Computed values

According to vdW-DF2, SO$_{2}$ on Ir(111) precovered with 0.25 ML O in fcc sites, (2×2) cell (coverage 0.98 per nm², intact) (remark: a bond of the surface opens) has a shortest bond from adsorbate S to surface O of 1.58 Å.